formula, space group, case, theory, remark, result
inner-sphere complexation of [CoCl(H2O)5]²⁺ with Cl⁻ in water to give [CoCl2(H2O)4]⁺ and H2O, -, -, DLPNO-CCSD(T)/CBS//B3LYP-D4 plus ωB97M-V/SMD solvation with no outer waters, "the same calculation in ωB97M-V/SMD missed its lab check; the method's mean absolute error on like measurements is 9.5 log units; a large T1 diagnostic; a closed shell was kept, though an open one is lower", log₁₀ K_bind (25 °C) 10.7
TiSi2O6 (amorphous), -, "one H2 molecule, at one cell's lowest site, centred 3.01 Å from the nearest atom of the undisturbed glass, closest contact H to O 2.72 Å", PBE0-D3(BJ) on r2SCAN+rVV10 geometries, not checked against measurements; a learned potential made the glass, "insertion energy (from the gas phase, negative when bound) -0.17 eV"
gaseous Ti(OtBu)2, -, name: bis(tert-butoxo)titanium, binary-encounter-Bethe (BEB) theory on Hartree-Fock orbitals with an ωB97M-V threshold, not checked against measurements; Hartree-Fock's electronic state may differ from DFT's, "k_iz (Maxwellian, T_e = 2 eV) 8.8e-16 m³/s; k_iz (Maxwellian, T_e = 3 eV) 5.4e-15 m³/s; k_iz (Maxwellian, T_e = 5 eV) 3.3e-14 m³/s; k_iz (Maxwellian, T_e = 10 eV) 1.8e-13 m³/s"
gas-phase reaction SiF3(hfac) → SiF3 + hfac, -, hfac: hexafluoroacetylacetonato, CCSD(T)//PBE0-D3(BJ), not checked against measurements, bond dissociation enthalpy (BDE) at 298 K 451.1 kJ mol⁻¹
5-layer stack of MoS2 in AbA BcB AbA BcB CaC stacking, -, "sites lettered from the bottom, anions in capitals", r2SCAN+rVV10, -, "in-plane lattice constant held at the single-layer value 3.171 Å; change in electrostatic potential from the bottom vacuum to the top vacuum -110.8 mV; P_2D (out of plane, positive upward) -0.981 pC/m"
layered hexagonal (held flat) ZnO with Sr on 4.17% of the cation sites, -, "stress-free, one quasi-random Zn46Sr2O48 cell", HSE06 on r2SCAN+rVV10 geometries, this method missed its lab check, calculated E_gap (counting any defect levels) 2.76 eV
F⁻ + IrH2F⁺ ion-pair channel of gas-phase IrH2F2 under electron impact, -, -, B2GP-PLYP-D3(BJ)//ωB97X-D3(BJ), not checked against measurements, 0 K thermochemical threshold energy 10.26 eV
H-passivated Si(100)-2×1 with each dimer atom bonded to one H, -, "reaction Si-H* + MoO2Cl2 → Si-Cl* + MoHO2Cl at a full inhibitor layer of butylphosphonic acid (bound by BuPO3H2 + H* → PC4H10O3* + H2; 5.1 per nm²), less one molecule per cell,, 1.18 nm² cell, gas at 10 Pa", transition-state theory on r2SCAN+rVV10, "not checked against measurements; from a constrained structure, not a true saddle; with estimated vibrations", "Arrhenius activation energy E_a with the adsorbed state as initial state, T = 400 °C 1.51 eV; log10 of the pre-exponential factor for the reaction from the adsorbed state in s⁻¹ at 400 °C 13.2; log10[k(400 °C)/s⁻¹] for the adsorbed precursor state reacting 1.9; log10 of the back-reaction rate constant in s⁻¹ at 400 °C 5.4; lg of the reactive collision probability at the surface at 400 °C -9.2"
WN, "Pm-3m, cubic", Zn_{i} diffusion, RPBE on r2SCAN geometries, not checked against measurements, "E_m (3D) 4.82 eV; solution energy at the highest saddle point, relative to bulk Zn 6.76 eV"
MoOCl2 on Mo(111), -, -, r2SCAN+rVV10//rev-vdW-DF2, the same calculation in rev-vdW-DF2 missed its lab check, "adsorption energy E_ads (negative = bound) -6.89 eV; formation energy (reference phases: Mo(s), HCl(g), H2O(g), H2(g)) -5.93 eV"
the reaction SiClF2* → SiF2* + Cl* on Si-terminated Mo3Si(110), -, -, harmonic transition-state theory on r2SCAN+rVV10//rev-vdW-DF2, the same calculation in rev-vdW-DF2 missed its lab check on barriers, lg(k_fwd/s⁻¹) at 200 °C 8.0; lg(k_fwd/s⁻¹) at 300 °C 8.9; lg(k_fwd/s⁻¹) at 400 °C 9.6; log10 of the backward rate constant in site⁻¹ s⁻¹ at 300 °C and unit coverages 11.6
amorphous In-Ga-Zn oxide (In:Ga:Zn = 3:2:1), -, "In atom (neighbours O at 2.14, 2.14, 2.19, 2.19, 2.25 and 2.29 Å; nearest metal Ga at 3.20 Å; 4.66 Å from the defect) at an O vacancy (charge +1; the missing O was bonded to 1 In and 2 Ga; nearest metals Ga at 1.8 Å, Ga at 2.1 Å, In at 2.6 Å, Ga at 3.3 Å and Zn at 3.6 Å)", LAK on r2SCAN geometries, a learned potential made the glass; it may ionize in a larger cell; this form is never the stable one in HSE06, local s spin magnetization inside the PAW sphere 0.004 electrons; p contribution to the atom's net spin in its projector augmented-wave (PAW) sphere 0.001 electrons; local d spin magnetization in the PAW sphere 0.000 electrons
monoclinic HfO2, P21/c, "interstitial Mo, charge +3, spin 1/2, about C1 symmetry, nucleus: O with 3 Hf at 2.12 to 2.38 Å and 1 Mo at 2.15 Å, 2.15 Å from the atom with the most spin", HSE, -, smallest-magnitude principal value of the ¹⁷O hyperfine tensor 1.76 MHz; ¹⁷O principal hyperfine coupling constant (middle by magnitude) 4.42 MHz; ¹⁷O principal hyperfine coupling constant (largest in magnitude) -7.81 MHz; core-polarisation term of the isotropic ¹⁷O HFCC 1.46 MHz
reaction MoOI2⁺(g) → MoI2(g) + O⁺(g), -, -, ωB97M-V//ωB97X-D3(BJ), not checked against measurements, ΔE_diss(0 K) 11.38 eV
gas-phase reaction SiCl3(OtBu) → SiCl2(OtBu) + Cl, -, -, PBE0-D3(BJ), -, "Si-Cl bond length to the leaving ligand in the reactant 2.039 Å; total Wiberg-Mayer bond order to the leaving ligand 0.86; k_rel (relaxed force constant) of the bond undergoing dissociation 283 N/m; Q_Bader(L), L = leaving ligand, reactant geometry -0.76 e; electronic bond dissociation energy without fragment relaxation 466 kJ mol⁻¹"
beta-Si3N4, "P63/m, hexagonal", "C_{N}-B_{Si} pair, charge -1, spin 1/2, on the N site with 3 Si at a mean 1.73 Å, about Cs symmetry, nucleus: Si with 4 N at 1.71 to 1.75 Å, 4.1 Å from the atom with the most spin, mean of 2 alike", PBEsol on HSE06 geometries, the isotropic part lacks core polarization, Fermi-contact hyperfine coupling a for silicon-29 -2.78 MHz; b(²⁹Si) (A∥ = a + 2b) -0.45 MHz
the reactant complex of the gas-phase reaction Hf(CH3O)3Cp + SiF(OH)(OSiH3)2 → Hf(OSiF(OSiH3)2)(CH3O)2Cp + CH3OH, -, singlet; second reactant: a molecular model of a silanol beside a fluoride; surface modeled: silica, ωB97X-D3(BJ), -, entropy relative to the separated reactants at 298 K and 1 bar -263.2 J/(mol K); net Hirshfeld charge on the first reactant moiety 0.00 e
reaction MoH2Cp2* → MoH2(cyclo[CCHCHCHCH])(Cp)* + H* on Si-terminated Mo5Si3(110), -, -, harmonic transition-state theory on RPBE//rev-vdW-DF2, the saddle has no imaginary mode on a rigid slab, "log10 of the backward rate constant in site⁻¹ s⁻¹ at 300 °C and unit coverages 0.2; log10 γ at 300 °C, γ = reaction probability per gas-surface collision -13.6"
trigonal LiNbO3, -, C_{O} defect, HSE, the host's gap is unsure, trap level E_t − E_v (4+/2-) 3.59 eV; trap depth E_c − E_t (4+/2-) 1.64 eV
a-SiN:H with 20 at.% H (Si44N62H26 model), -, one CH4 molecule, r2SCAN+rVV10, not checked against measurements; the glass is a bond-switching model, "median permeation barrier over 5 cells (highest point on the lowest-barrier path through the glass, relative to the free gas) 3.77 eV; ZPVE-corrected permeation energy barrier (top of the easiest percolation path through the glass, free gas taken as zero, median over 5 cells) 3.96 eV; 5-cell median of the bottleneck energy on the easiest diffusion path through the glass, relative to the most stable site 3.38 eV; ZPE-corrected E_a for diffusion (energy maximum on the lowest-barrier route through the amorphous solid, relative to the deepest site, median of 5 cells) 3.44 eV"
amorphous indium gallium zinc oxide with an atomic ratio of In:Ga:Zn = 1:3:6, -, "In atom (with a share of the trapped electrons; neighbours O at 2.18, 2.22, 2.28 and 2.28 Å; nearest metal Zn at 2.94 Å; 2.71 Å from the defect) at interstitial H (charge -1; as a hydroxyl; nearest metals Zn at 2.4 Å, Zn at 2.4 Å, Zn at 2.6 Å, Zn at 2.7 Å and In at 2.7 Å)", r²SCAN, "not checked against measurements; a learned potential made the glass; it may ionize in a larger cell; metals trap two of the electrons, and in HSE06 such forms are almost never as stable as charge +1; without the cell's charged background, about 0.2 eV higher per unit of positive charge; with the core hole its sign may differ", "ΔE_B(In 1s, initial state) with respect to the pristine-film In average 0.40 eV; initial-state In 1s core-level binding energy shift relative to the same atom in the defect-free structure 0.12 eV"
amorphous Ga2O3, -, "O atom (neighbours Ga at 1.78 Å (which has 4 O), Ga at 1.82 Å (4 O); 2.53 Å from the defect) at interstitial H (charge -1; as H on metal; nearest metals Ga at 1.6 Å, Ga at 2.2 Å, Ga at 2.5 Å, Ga at 2.6 Å and Ga at 3.2 Å)", HSE06 on r2SCAN geometries, "such values missed their lab check; a learned potential made the glass; usually not the lowest form at this charge; includes a lasting rearrangement of the glass; the sign means little, as η is near 1", ¹⁷O quadrupole coupling C_Q (eQV_zz/h) -5.04 MHz; electric-field-gradient (EFG) asymmetry η 0.92
initially bare α-Al2O3(0001) slab carrying 10.2 adsorbed HF per nm², -, "reaction HF(g) → HF(surface, split or whole), 1.37 nm² cell", r2SCAN+rVV10, "not checked against measurements; a rebuilt layer, which a real surface needn't reach", "cumulative average reaction energy up to this coverage, starting from zero -1.96 eV; interval-averaged reaction energy (coverage from 7.3/nm² to the current coverage) -1.59 eV"
F atom loss from gaseous CHFCl to form CHCl, -, -, ωB97M-V//ωB97X-D3(BJ), not checked against measurements; a ground state's spin is unsure, bond cleavage energy at 0 K 4.80 eV
MgO, Fm-3m, Pt on Mg's site, HSE, -, "shortest Pt–O bond length, q = +2 2.03 Å; displacement of Pt from the lattice site in charge state +2 0.00 Å; shortest Pt–O bond length, q = +1 2.06 Å; displacement of Pt from the lattice site in charge state +1 0.00 Å; shortest Pt–O bond length, q = 0 2.22 Å; displacement of Pt from the lattice site in charge state 0 0.00 Å"
aqueous-phase reaction [Cu(H2O)6]²⁺ + C2H8N2 → [Cu(C2H8N2)(H2O)3]²⁺ + 3 H2O, -, "ligand, in any protonation state: ethylenediamine", ωB97M-V/SMD//B3LYP-D4 with no outer waters, this method missed its lab check; the method's mean absolute error on like measurements is 8.1 log units, log₁₀ K_bind (25 °C) 18.2; standard reaction Gibbs energy at 25 °C -103.6 kJ mol⁻¹
Br⁻ + ZrClBr2⁺ ion-pair channel of gas-phase ZrClBr3 under electron impact, -, -, PBE0-D3(BJ)//ωB97X-D3(BJ), not checked against measurements, 0 K thermochemical threshold energy 8.62 eV
underdense amorphous InGaZnO4 of density 5.24 g/cm³, -, "O atom (neighbours Ga at 1.80 Å (which has 4 O), Zn at 1.92 Å (4 O), Zn at 1.94 Å (2 O); 2.68 Å from the defect) at an O vacancy (charge 0; the missing O was bonded to 1 Ga and 2 Zn; nearest metals Zn at 1.4 Å, Zn at 1.6 Å, Ga at 1.6 Å, Zn at 3.5 Å and Ga at 3.6 Å), 1 eV broadening, energy scale calibrated to ZnO's measured peak", LAK with a full core hole on r2SCAN geometries, such values missed their lab check; a learned potential made the glass, "O K-edge onset energy (σ = 0.25 Mb) 531.86 eV; E_centroid (O K-edge XAS, 528–548 eV) 538.44 eV; O K-edge XAS peak position (1st of 2 peaks) 533.9 eV; absorption peak position E_peak at the O K edge (peak 2 of 2) 536.3 eV"
dissociation of adsorbed CpH into adsorbed Cp and H on Rh(211), -, -, r2SCAN+rVV10//rev-vdW-DF2, not checked against measurements; the slab's lower magnetic state isn't used, ΔE_rxn (species adsorbed separately) -0.38 eV
amorphous TiO2 with 4.1 OH per nm², -, "reaction O-H* + HfCl4 → O-HfCl3* + HCl at a full inhibitor layer of bis(dimethylamino)dimethylsilane (bound by SiMe2(NMe2)2 + H* → SiC4H12N* + C2H7N; 2.0 per nm²), less one molecule per cell,, 1.46 nm² cell, gas at 10 Pa", transition-state theory on optB88-vdW//r2SCAN+rVV10, "not checked against measurements; from a constrained structure, not a true saddle; one patch of a glass that a learned potential made; with estimated vibrations", "Arrhenius activation energy E_a with the adsorbed state as initial state, T = 250 °C 0.39 eV; log10[k(250 °C)/s⁻¹] for the adsorbed precursor state reacting 9.4; lg of the reactive collision probability at the surface at 250 °C 0.0"
reaction Ru(Me-amd)(CO)2* → Ru(CO)2* + Me-amd* on Ru(10-15), -, "Me-amd: N,N'-dimethylacetamidinate", harmonic transition-state theory on r2SCAN+rVV10//rev-vdW-DF2, the same calculation in rev-vdW-DF2 missed its lab check on barriers, lg(k_fwd/s⁻¹) at 200 °C 10.6; lg(k_fwd/s⁻¹) at 300 °C 11.1; lg(k_fwd/s⁻¹) at 400 °C 11.4; log10 of the backward rate constant in site⁻¹ s⁻¹ at 300 °C and unit coverages 8.0
gaseous CCl3I, -, name: trichloroiodomethane, B2GP-PLYP-D3(BJ)//ωB97X-D3(BJ), not checked against measurements, IP_ad (cation is a complex of weakly interacting fragments) 9.36 eV; EA_v 0.61 eV; adiabatic electron affinity EA_ad 1.73 eV; anion vertical detachment energy 2.91 eV